Simulation summary

threefold vacancy beside Sn and Nb in HfO2 at Δμ(O) = −2 eV by VASP (PBEsol, Makov-Payne) => correlation energy U -0.190 eV, binding energy -0.154 eV
half-Heusler ZrPtSn by r2SCAN+rVV10 => volume 21 Å³/atom
LaIrZnSnSi [P4/nmm], (112) surface by r2SCAN => surface energy 1.1 J/m2
Pb2MgWO6 [Fm-3m] by r2SCAN+rVV10 => density-of-states mass of the electrons 2.69 mₑ, electron mass in the lightest direction 1.25 mₑ, electron mass in the heaviest direction 1.25 mₑ, electrons' distance to the next band at their edge 0.00 eV, density-of-states mass of the holes 1.18 mₑ, hole mass in the lightest direction 0.52 mₑ
antiperovskite Ca₃TlN by r2SCAN+rVV10 => volume 23 Å³/atom
Ti₄MoSiSb₂(321) slab [I4/mcm] by r2SCAN => surface energy 1.6 J/m2
NbNi₄Ir [F4̄3m] by PBE => energy of formation -0.3 eV/atom
Zr11Te8 [C2/m] by r2SCAN+rVV10 => volume 27 Å³/atom